| compound | system | functional | remark | common logarithm of the net per-site reaction rate in s⁻¹ at 150 °C, competition from other reactions ignored | common logarithm of the net per-site reaction rate in s⁻¹ at 250 °C, competition from other reactions ignored | common logarithm of the net per-site reaction rate in s⁻¹ at 350 °C, competition from other reactions ignored |
|---|---|---|---|---|---|---|
| methyl-functionalized amorphous SiO₂ (model of SiOCH) with 2.8 Si-CH₃/nm² and 1.4 OH/nm² | reaction O-H* + RuCpEt(CO)2 → O-Ru(C5H5)(CO)2* + C2H6 (RuCpEt(CO)2 = dicarbonyl(cyclopentadienyl)(ethyl)ruthenium) at a full inhibitor layer of acetic acid (bound by AcOH + OH* → C2H3O2* + H2O; 0.7 per nm²), 1.45 nm² periodic slab, gas held at 10 Pa | transition-state theory on HSE06-D3(BJ)//r²SCAN+rVV10 | not checked against measurements; one patch of a glass that a learned potential made; the slab may have a lower form; with estimated vibrations | -21.9 | -18.0 | -15.3 |